Calculated properties

When Hg2Br3I (Cm) (at 2 GPa) is calculated with HSE06+D3, the lattice parameter a is 6.996 Å, the unit-cell edge length b is 4.330 Å, the unit-cell parameter c is 12.31 Å, the volumetric mass density is 6.838 g cm⁻³, the average nearest-neighbour interatomic distance is 2.527 Å and the minimum first-shell coordination distance d_min of Hg is 2.493 Å.
We ran r2SCAN on Li4SrN2 (I41/amd) and found that its atomic volume is 14 A^3/atom.
We ran r²SCAN+D3(BJ) on Sn3S2Se4 (P3m1) (-0.5% uniaxial deformation along [0001]) and found that its computed Eg (direct) is 1.301 eV.
When wurtzite AlP (P63mc) is calculated with PBEsol, the atomic volume is 20 A^3/atom.
We ran OFR2 on Ta4NiIr7 (C2/m) (-2% equibiaxial strain in (001)) and found that its computed energy band gap is 0.0 eV.
When MoIr (Cmmm) is calculated with MS0, the average DOS within approximately ±0.2 eV of the Fermi level is 0.777 states/eV per atom and the average band velocity magnitude at EF is 4.134 10⁵ m/s.
We ran r2SCAN on Lu (P63/mmc) (+3% equibiaxial strain in (11-20)) and found that its lowest optical phonon frequency at Γ (imaginary shown as negative) is 62.88 cm-1, its λe-ph is 0.739 and its 300 K electron mean free path is 2.029 nm. Experiment gives unstrained Lu (P63/mmc) an electron–phonon coupling constant of 0.31.
We ran r2SCAN on Mg2RuPtCu4 (I4/mmm) and found that its atomic volume is 14 A^3/atom.